Calculated properties

Crystal & Case & Method & Remark & ΔEFS vs. DB⁰ + HCl(g) [eV] \\
\hline
Ga dangling bond with two As and one O back-bond near the Al2O3/cation-terminated In0.5Ga0.5As(001) interface & 0.5 Å into the In0.5Ga0.5As from interface 2, the lower cation-terminated (001) face of In0.5Ga0.5As against Al2O3, total charge 0, reaction: Ga• + HCl → Ga-Cl + H & HSE06 & one path at one site in one model; the dangling bond's spin starts on another atom; the released atom ends up bonded, not free; the products have a lower arrangement; not checked against measurements & -0.80 \\
a Si dangling bond (backed by two C and one N) near the interface of nitrided SiO2 on 4H-SiC(11-20) & 0.6 Å into the 4H-SiC from interface 1, total charge 0, reaction: Si• + HCl → Si-Cl + H & LC-ωPBE & one path at one site in one model; the products have a lower arrangement; not checked against measurements & 0.57 \\
a Si dangling bond (backed by two Si and one O) near the interface of SiO2 on Si(001) & 1.2 Å into the Si from interface 1, total charge 0, reaction: Si• + HCl → Si-Cl + H & HSE06 & one path at one site in one model; the released atom ends up bonded, not free; an end point may not be fully relaxed; the path dips below its end; not checked against measurements & -0.35 \\
Si dangling bond (backed by one Ge, one O and one Si) near the interface of HfO2/SiO2 on Si0.75Ge0.25(001) strained to Si & 0.6 Å into the Si0.75Ge0.25 from interface 1, the upper (001) face of Si0.75Ge0.25 against SiO2, total charge 0, reaction: Si• + HCl → Si-Cl + H & LC-ωPBE & one path at one site in one model; the released atom ends up bonded, not free; an end point may not be fully relaxed; the products have a lower arrangement; not checked against measurements & 0.22 \\